Task: estimate the r2SCAN result for an O atom (bonded to 1 In and 2 Ga; 3.01 Å from the defect) at interstitial H (charge -1; as a hydroxyl; nearest metals Zn at 2.5 Å, Ga at 2.8 Å, In at 2.9 Å, Zn at 3.0 Å and Ga at 3.1 Å) in amorphous phase of InGaZnO4 (270 K/ps quench) (remark: not checked against measurements; a learned potential made the glass; metals trap two of the electrons, and in HSE06 such forms are almost never as stable as charge +1; includes a lasting rearrangement of the glass; without the cell's charged background, about 0.2 eV higher per unit of positive charge; with the core hole its sign may differ).
Answer: initial-state O 1s binding energy relative to the average for oxygen in the defect-free film -0.22 eV and O 1s binding energy shift without final-state effects, relative to the same atom in the absence of the defect 0.15 eV